compound & space group & case & method & result \\
\hline
hexagonal SnAlAu$_2$ & No. 187 & -2.25% uniaxial deformation along [0001] & WC & density of states within about 0.2 eV of the Fermi level 0.290 states/eV per atom; mean Fermi velocity 10.70 10⁵ m/s \\
orthorhombic RuAlLa & No. 74 & +2.25% biaxial strain in (001), no Poisson relaxation & DFT-PBE & density of states within about 0.2 eV of the Fermi level 0.670 states/eV per atom; energy relative to the unstrained cell 11.38 meV/atom; mean in-plane stress, positive in tension 3.973 GPa \\